Calculated properties

4H-SiC in P63mc, F on C's site next to a vacancy of Si, 4H polytype, charge +2, spin 3/2, on the hexagonal site of Si and the quasi-cubic site of C, about Cs symmetry; PBEsol on HSE06 geometries (remark: such values missed their lab check; a state with opposed spins is lower; not HSE06's ground state; not corrected for spin contamination); axial ZFS D$_{SS}$ from the spin-spin interaction alone 1183 MHz; absolute value of the rhombic ZFS parameter E (spin-spin part) 0.00 MHz
a-InGaZnO$_{4}$ (cooling rate 270 K/ps), O atom (neighbours In at 2.02 Å (which has 5 O), In at 2.16 Å (5 O), In at 2.25 Å (5 O); 2.64 Å from the defect) at an O vacancy (charge +1; the missing O was bonded to 3 In and 1 Ga; nearest metals In at 2.1 Å, In at 2.3 Å, Ga at 2.7 Å, In at 2.8 Å and In at 3.6 Å); HSE06 on r²SCAN geometries (remark: a learned potential made the glass; it may ionize in a larger cell; this form is never the stable one in HSE06); s contribution to the local spin moment in the PAW sphere 0.011 electrons; p-electron spin moment of the atom within its PAW sphere 0.055 electrons
Al dissolved interstitially in amorphous silicon nitride SiN:H with 20% H, defect charge +1, E$_{F}$ at mid-gap, mean over cells (lowest-energy site in each); r²SCAN+rVV10 on r²SCAN geometries (remark: not checked against measurements; the glass is a bond-switching model; the guest binds to a flaw of the glass in some cells); solution energy relative to bulk Al -0.91 eV; formation energy with μ_Al set to the energy of an isolated Al atom -4.65 eV
layer of atomic O on the Al-terminated θ-CuAl2(001) surface, 5.5 × 10¹⁴ O atoms/cm²; r²SCAN+rVV10 on rescaled rev-vdW-DF2 geometries (remark: the same calculation in rev-vdW-DF2 missed its lab check on pure metals); mean adsorption energy per O atom (O taken from gaseous H2O minus H2, negative if exothermic) -2.51 eV
a single Mo adatom on α-cristobalite SiO2(101) with 4.9 single silanols per nm², unreacted with the surface; rev-vdW-DF2 (remark: the same calculation in r2SCAN+rVV10 missed its lab check; rests on an intact structure that is metastable against reacting with the surface); E$_{b}$ = E$_{slab}$ + E$_{atom}$ − E$_{slab}$+atom 0.34 eV
single gas-phase pair of neutral As and Zr atoms, lowest-lying state found, measured from the free-atom dissociation limit; scalar-relativistic Hartree-Fock (remark: not checked against measurements); pair potential V(r) at r = 0.3 Å 8403.6 eV; pair potential V(r) at r = 0.35 Å 5681.4 eV; pair potential V(r) at r = 0.4 Å 3927.8 eV; pair potential V(r) at r = 0.45 Å 2819.5 eV; pair potential V(r) at r = 0.5 Å 2096.2 eV; pair potential V(r) at r = 0.6 Å 1122.3 eV
gaseous CoMe(CO)4, name: tetracarbonyl(methyl)cobalt; binary-encounter-Bethe (BEB) theory on Hartree-Fock orbitals with an ωB97M-V threshold (remark: not checked against measurements; its ionization threshold is unsure; Hartree-Fock's electronic state may differ from DFT's); total electron impact ionisation cross-section at 10 eV 0.292 Å²; total electron impact ionisation cross-section at 12 eV 0.715 Å²; total electron impact ionisation cross-section at 15 eV 1.45 Å²; total electron impact ionisation cross-section at 20 eV 3.36 Å²; total electron impact ionisation cross-section at 30 eV 8.03 Å²; total electron impact ionisation cross-section at 50 eV 13.0 Å²
amorphous HfO2 with 6.7 OH per nm², reaction [C6H6N]* + Ru(tmm)(CO)3 → [C6H6N]Ru(tmm)(CO)2* + CO (Ru(tmm)(CO)3 = tricarbonyl(trimethylenemethane)ruthenium) at a full inhibitor layer of aniline (bound by aniline + OH* → C6H6N* + H2O; 4.2 per nm²), 1.19 nm² cell, gas at 10 Pa; transition-state theory on r²SCAN+rVV10 (remark: not checked against measurements; from a constrained structure, not a true saddle; one patch of a glass that a learned potential made; the final products' energy is unknown; with estimated vibrations); log10 of the net rate per site in s⁻¹ at 150 °C, for this reaction in the absence of competing ones -46.8; log10 of the net rate per site in s⁻¹ at 250 °C, for this reaction in the absence of competing ones -38.0; log10 of the net rate per site in s⁻¹ at 350 °C, for this reaction in the absence of competing ones -31.9
GaN (P63mc) at a doping level of 2.7×10²¹ cm⁻³ (6.25% substitution of Ga by Ge), periodic charge-neutral doping, pristine r2SCAN lattice constants, SOC not included; TASK on r²SCAN geometries (remark: the same calculation in HSE06 missed its lab check); theoretical band-gap change ΔE$_{g}$ for jellium electron doping of the pure host to the same carrier concentration -0.101 eV; optical band gap widening (undoped host, same electron concentration, jellium background) 2.148 eV; optical effective mass of the undoped host with the same number of electrons added in a jellium background 0.601 m0; unscreened plasma energy ħω_p of the undoped host at the same electron density in jellium 2.51 eV
Si(110):H, reaction GeH4(g) + H* → GeH3* + H2(g) (exchange with a surface group; the molecule's Ge atom gives one of its own H atoms to the leaving group, and takes the surface's) at a surface Si atom, cell cross-section 1.25 nm² parallel to the surface; r²SCAN+rVV10; interatomic distance of the newly created Ge-Si bond in the reaction product 2.39 Å; interatomic distance of the newly created Ge-H bond in the reaction product 1.52 Å
gaseous Nb(O)Me⁻, quartet, anion of: methyloxoniobium; ωB97X-D3(BJ) (remark: a ground state's spin is unsure); Nb-O internuclear distance 1.726 Å; Nb-C internuclear distance 2.271 Å; C-Nb-O bond angle 123 deg
CH$_{3}$CHC(O)CHCCC* + O* -> CH$_{2}$CHC(O)CHCCC* + OH* on Ir (211); r²SCAN+rVV10//rev-vdW-DF2 (remark: not checked against measurements); reaction energy E$_{rxn}$, non-interacting separate adsorbates -0.37 eV
tetragonal tantalum trialuminide in I4/mmm, D0_22 structure, 0.2 at.% excess Al; r²SCAN + transition-state theory with r²SCAN vibrations (remark: this method missed its lab check on diffusion in compounds; a lower path may exist); diffusion activation energy Q of Ta in the c direction at 300 °C (net atomic transport, not tracer) 5.69 eV; base-10 logarithm of the net-transport diffusion coefficient of tantalum along [001], as distinct from its tracer value, in cm²/s at 100 °C -76.9; base-10 logarithm of the net-transport diffusion coefficient of tantalum along [001], as distinct from its tracer value, in cm²/s at 300 °C -50.1; base-10 logarithm of the net-transport diffusion coefficient of tantalum along [001], as distinct from its tracer value, in cm²/s at 400 °C -42.7; D$_{0}$,c(Ta), net-transport diffusivity, not tracer 0.9 cm²/s; activation volume ΔV* of the net-transport diffusion coefficient of Ta along c (not the tracer coefficient) 1.38 atomic volumes
HexSH adsorbed on TiN(111), with a full layer of NH in the places of the next N, 0.68 intact molecules per nm²; r²SCAN+rVV10 (remark: not checked against measurements; an idealized termination); E$_{ad}$ (negative values indicate attraction to the surface) -0.72 eV
La substituting for Hf in a stack of monoclinic HfO$_{2}$(010) sandwiched between W(110) electrodes with 5.6 extra O atoms/nm², 2.7 Å from the electrode's outermost atomic layer at interface 1, bonded to 6 O, 9.4×10¹³ cm⁻²; HSE06 hybrid DFT (remark: one site in one model; a hybrid's energy for a metal is a doubtful reference; not checked against measurements); formation energy at the electrode Fermi level, referenced to dhcp La and hcp Hf 0.79 eV
tetragonal tungsten disilicide in I4/mmm, Ti$_\text{i}$ diffusion; PBEsol on r²SCAN geometries (remark: not checked against measurements; may not be converged with the cell's size); E$_{sol}$ of Ti at the highest saddle point (μ_Ti = E$_{bulk}$) 7.57 eV
elementary step Rh(cyclo[CCHCHCHCH])(CH$_{2}$CHCHCH$_{2}$)(ads) → Rh(CH$_{2}$CHCHCH$_{2}$)(ads) + cyclo[CCHCHCHCH](ads) on the Rh(111) surface; RPBE//rev-vdW-DF2; E$_{a}$ from the adsorbed reactant 1.01 eV
amorphous oxide of Ga and Zn in the atomic ratio 1:1, O atom (bonded to 1 Ga and 2 Zn; 2.97 Å from the defect) (the lower in coupling of 2 such) at an O vacancy holding one H (charge +1; as H on metal; the missing O was bonded to 2 Ga and 2 Zn; nearest metals Zn at 1.8 Å, Zn at 2.0 Å, Ga at 2.5 Å, Zn at 3.0 Å and Ga at 3.0 Å); HSE06 on r²SCAN geometries (remark: such values missed their lab check; a learned potential made the glass); nuclear quadrupole coupling constant C_Q of ¹⁷O 5.11 MHz
reaction HC$_{3}$N(g) + e⁻ → C$_{2}$H(g) + CN⁻(g), parent molecule: cyanoacetylene; B2GP-PLYP-D3(BJ)//ωB97X-D3(BJ) (remark: not checked against measurements); E$_{th}$ (thermochemical, 0 K) 2.86 eV
the aqueous reaction H3PO4 + Zn(OH)(OSn(OH)3)(H2O)2 → Sn(OH)3(OP(O)(OH)2) + Zn(OH)2(H2O)2, undissociated molecules at 1 mol/L in pure water, no explicit solvent; ωB97M-V/C-PCM//B3LYP-D4 (remark: checked against only a few measurements); ΔG of reaction (25 °C) 10.9 kJ mol⁻¹
GaN(0001) with every outermost Ga singly capped (OH:H$_{2}$O = 3:1), following OH → Br ligand exchange at 1.0 nm⁻², simulation cell with a 1.05 nm² cross-section parallel to the surface; rev-vdW-DF2//r²SCAN+rVV10 (remark: the polar slab has an unscreened field; the starting surface has a lower form); shift of the vacuum level from the unmodified surface, relative to the potential deep in the slab 0.10 eV
gaseous MoCp(OH), name: (cyclopentadienyl)(hydroxo)molybdenum; CCSD(T)//ωB97X-D3(BJ) (remark: not checked against measurements; spin-contaminated); vertical electron affinity (VEA) 0.41 eV
bare monoclinic ZrO2(-111), ordered monolayer of the thiol C18H38S (R-SH → RS* + H*, R = octadecyl, H* on a surface anion), 2.25 molecules per nm², 1 per cell; optB88-vdW on rev-vdW-DF2 geometries (remark: not checked against measurements); monolayer formation energy per molecule from the uncoated substrate and the vapor (negative values favorable) -3.49 eV
CH3CH2CH2CH2 adsorbed on Si-terminated C49-TiSi2(021) (axes a < c < b); rev-vdW-DF2; total net Bader charge summed over the adsorbate atoms -0.67 e; work-function difference between the surface with and without the adsorbate, one adsorbate per 1.36 nm² -0.38 eV; wavenumber of the stiffest harmonic adsorbate mode 3003 cm⁻¹